Crystal	Symmetry	System	Functional	Median MFP of heat-carrying phonons [nm]	Median vg of heat-carrying phonons [km s⁻¹]	Median relaxation time τ of the heat carriers [ps]
orthorhombic Mg2InPN4	No. 31	at T = 300 K	r2SCAN	360	4.0	82
2H-copper scandium oxide	-	at T = 600 K	r2SCAN	31	4.1	10
MnUO4	Imma	at 300 K	r²SCAN+U	18	2.6	6.4
monoclinic FeAsP	No. 14	at T = 300 K	r2SCAN	88	3.9	21